Simulation summary

| Formula | Space group | Case | Theory | Remark | Result |
|---|---|---|---|---|---|
| CdSbAs | R3m | - | HSE06 | - | volume per atom 25.2 Å3/atom |
| Sc₂GeSnO₆ | R3, #146 | - | SevenNet-0 (machine-learned potential) | - | lowest zone-center optical phonon frequency (negative if imaginary) -47.11 cm-1 |
| AgCuIn₂Te₄ | I-4, #82 | at 4 GPa | HSE06 | - | ΔV/V0 -7.381 % |
| Na3AlAs2 | Ibam | - | r²SCAN | - | calculated electronic band gap 1.50 eV |
| RuAl7 | Cmmm | - | PBEsol | without LO-TO splitting | maximum zone-center phonon frequency (no LO-TO splitting) 372 cm-1 |
| ordered Si₀.₇₅Sn₀.₂₅ | Pm-3m, #221 | - | PBEsol | - | E_form 0.52 eV/atom |
| NaLi₂BiI₆ | R3, #146 | +1.5% biaxial strain in the (0001) plane | DD-RSH-CAM+SOC | - | calculated electronic band gap 2.90 eV |
| IrPtCu₂Al₄ | Cmm2, #35 | - | PBEsol | - | lowest zone-center optical phonon frequency (negative if imaginary) 47.80 cm-1 |
| Zr₄O | Pm-3m, #221 | - | WC | - | density of states N(E) averaged over approximately EF ± 0.2 eV 0.758 states/eV per atom |
| TaTiW | Imma, #74 | - | PET-OMat-S (machine-learned potential) | - | bulk modulus 204 GPa |
| Ru₃PdAl₄ | Im-3m, #229 | - | WC | - | density of states N(E) averaged over approximately EF ± 0.4 eV 0.622 states/eV per atom |
| TaCu3 | Fm-3m | - | rSCAN | - | calculated electronic band gap 0.00 eV |
| MgGa₂SiN₄ | I-42m, #121 | - | PBEsol | - | ε(0) 9.6 |
| Ca₂SnTe₃ | Immm, #71 | -1% uniaxial strain along [010] | WC | - | calculated lowest direct band-gap energy E_dir 1.176 eV |
| ordered Sn₀.₁₂₅Ge₀.₁₂₅Si₀.₇₅ | Pmm2, #25 | at 1 GPa | GFN1-xTB (tight binding) | - | volume per atom 23.0 Å3/atom |
| Ba₂Ta₂O₇ | Imma, #74 | - | GW (G₀W₀@HSE06) | - | calculated electronic band gap 4.92 eV |